Simulation summary

ordered CoGe$_{0.25}$Si$_{0.75}$ in R3, -3% biaxial strain in (10$\bar{1}$0), no Poisson relaxation / PBEsol / strain energy 36.08 meV/atom / mean in-plane stress σ$_{∥}$ (positive = tensile) -19.08 GPa
SiGe2N4 in P21/m, +1% biaxial strain in the (010) plane / PET-OMat-S (machine-learned potential) / strain energy 3.158 meV/atom / mean in-plane stress σ$_{∥}$ (positive = tensile) 4.192 GPa
Al$_{3}$Co$_{4}$Si in R3, -0.8% isotropic strain within the (0001) plane / SevenNet-l3i5 (machine-learned potential) / strain energy 1.495 meV/atom / mean in-plane stress σ$_{∥}$ (positive = tensile) -2.527 GPa
cubic strontium titanium oxide, -1.6% isotropic strain within the (001) plane / PBE / strain energy 7.513 meV/atom / mean in-plane stress σ$_{∥}$ (positive = tensile) -6.092 GPa
ReMo$_{2}$S$_{3}$Se$_{3}$, 2D sheet, biaxially strained in plane by +0.75% / r²SCAN / strain energy 1.402 meV/atom / mean normal membrane stress (tension positive) 1.121 N/m
MoSeTe in R3m, +2% biaxial strain in (0001), no Poisson relaxation / PBE+D3(BJ) / strain energy 9.638 meV/atom / mean in-plane stress σ$_{∥}$ (positive = tensile) 3.605 GPa
Ga$_{2}$InN$_{3}$ in P6$_{3}$mc, uniaxial strain ∥ [11$\bar{2}$0]: +3%, transverse dimensions constant / r²SCAN / strain energy 9.768 meV/atom / uniaxial stress (tension positive) 7.998 GPa
SnSi3 in P3m1, +3% shear strain between [11-20] and [0001] / PET-OMAD-S (machine-learned potential) / strain energy 1.914 meV/atom / shear stress τ 0.866 GPa
delafossite copper indium oxide in R$\bar{3}$m, uniaxial strain ε = -1% along [0001] / PBE / strain energy 1.040 meV/atom / uniaxial stress (tension positive) -2.267 GPa
HfSiC$_{2}$ in P3m1, under +1.5% shear between [1$\bar{1}$00] and [0001] / PBE / strain energy 0.157 meV/atom / shear stress τ 0.263 GPa
ordered HgSe$_{0.8}$Te$_{0.2}$ in I$\bar{4}$m2, uniaxial strain ε = +1.5% along [100] / optB88-vdW / strain energy 0.683 meV/atom / uniaxial stress (tension positive) 0.458 GPa
δ-molybdenum mononitride in P6$_{3}$mc, -2% isotropic strain within the (0001) plane / PET-OMat-S (machine-learned potential) / strain energy 12.80 meV/atom / mean in-plane stress σ$_{∥}$ (positive = tensile) -10.32 GPa
ordered CdS$_{0.25}$Se$_{0.5}$Te$_{0.25}$ in P3m1, +0.75% isotropic strain within the (0001) plane / PBE / strain energy 0.644 meV/atom / mean in-plane stress σ$_{∥}$ (positive = tensile) 0.547 GPa
ordered ZnGe$_{0.5}$Si$_{0.5}$N$_{2}$ in Pc, +1% isotropic strain within the (100) plane / PET-OMat-S (machine-learned potential) / strain energy 2.781 meV/atom / mean in-plane stress σ$_{∥}$ (positive = tensile) 3.874 GPa
half-Heusler YPdBi in F-43m, +3% uniaxial strain along [110], other dimensions held / r²SCAN / strain energy 9.207 meV/atom / uniaxial stress (tension positive) 3.886 GPa
Mo4S4SeTe3 in Pm, +1% biaxial strain in the (001) plane, other dimensions held / PET-OMat-S+D3(BJ) (machine-learned potential) / strain energy 2.694 meV/atom / mean in-plane stress σ$_{∥}$ (positive = tensile) 2.032 GPa
Y$_{2}$AgGe$_{2}$ in P4/mbm, -1% isotropic strain within the (100) plane / PBE / strain energy 2.143 meV/atom / mean in-plane stress σ$_{∥}$ (positive = tensile) -1.432 GPa
wurtzite indium(III) nitride, +1% isotropic strain within the (0001) plane / PBEsol / strain energy 2.151 meV/atom / mean in-plane stress σ$_{∥}$ (positive = tensile) 2.444 GPa
wurtzite GaAs in P63mc, -0.75% uniaxial strain along [11-20] / PET-MAD-S 1.6 (machine-learned potential) / strain energy 0.428 meV/atom / uniaxial stress (tension positive) -0.811 GPa
ordered In$_{0.5}$Ga$_{0.5}$P$_{0.5}$As$_{0.5}$ in Pm, +2.4% isotropic strain within the (100) plane / LDA / strain energy 8.282 meV/atom / mean in-plane stress σ$_{∥}$ (positive = tensile) 2.345 GPa
Zn$_{2}$CuNi in Pmmm, +2.4% biaxial strain in (010), no Poisson relaxation / PET-OMat-S (machine-learned potential) / strain energy 11.08 meV/atom / mean in-plane stress σ$_{∥}$ (positive = tensile) 5.661 GPa
Cs2CdPbBr6 in P4/mmm, +3% biaxial strain in the (100) plane / r²SCAN / strain energy 10.35 meV/atom / mean in-plane stress σ$_{∥}$ (positive = tensile) 1.413 GPa
InB$_{3}$P$_{4}$ in P$\bar{4}$3m, uniaxial strain ∥ [111]: +2.4%, transverse dimensions constant / CHGNet 0.3.0+D3(BJ) (machine-learned potential) / strain energy 3.767 meV/atom / uniaxial stress (tension positive) 3.578 GPa
TaNb2TiCo8 in P3m1, +1.5% uniaxial strain along [0001], other dimensions held / PET-OMat-S (machine-learned potential) / strain energy 2.840 meV/atom / uniaxial stress (tension positive) 4.676 GPa